First-principles data

HgZnGa$_4$O$_8$ (F$\bar{4}$3m) by r²SCAN => elastic shear modulus 61 GPa, modulus of elasticity in tension 165 GPa
HgAl$_2$SiSb$_4$ (I$\bar{4}$) by r²SCAN => atomic volume 29.9 Å3/atom
Zn$_2$PI (Pna2$_1$), temperature: 300 by HSE06 => lattice part of the thermal conductivity parallel to c at room temperature (Boltzmann transport theory, HSE06 hybrid DFT) 0.69 W m-1 K-1
Cs$_6$GaSb$_3$ (P6$_3$/mmc) by HSE06+D3 => magnetization M 0.00 μ_B/atom
La$_2$ZrS$_5$ (Pnma) by r2SCAN+rVV10 => incompressibility 85 GPa
KYHf3CN4 (R3m) by HSE06 => calculated min. direct gap 1.45 eV
In2Al2SnTe4 (C2), temperature: 600, bands: hse06, carriers: electrons, doping: 19 by strained cells' levels (r2SCAN, without spin-orbit coupling) => CBM deformation potential E$_{def}$ 2.1 eV
Li$_5$Pt$_2$Ge$_4$ (P$\bar{3}$m1) by r²SCAN => magnetization M 0.00 μ_B/atom
Mg4CdS5 (I4/m) by r²SCAN => formation enthalpy -1.47 eV per atom
CsAg$_3$Hg$_2$SnAs$_4$Se$_{12}$ (C2) by r2SCAN+rVV10 => crystallographic density D$_x$ 5.70 g/cm3, formation energy with respect to competing phases 9 meV/atom, cohesive energy per atom 2.91 eV per atom
DyMg$_2$S$_3$ (P$\bar{3}$m1) by r2SCAN+rVV10 (remark: 4f moments left out) => magnetization M 0.00 μ_B/atom
NaSbSeS (Cc) by r2SCAN+rVV10 => modulus of elasticity in tension 30 GPa